Computed values

## ZrO2 (Pca21), As on O's site, on the 4a site with 3 Zr + 1 O neighbours at a mean 2.23 Å
r2SCAN results
d_min(As–Zr), q = 0: 2.43 Å
off-center displacement of As (charge state 0): 0.52 Å
d_min(As–Zr), q = -1: 2.43 Å
off-center displacement of As (charge state -1): 0.64 Å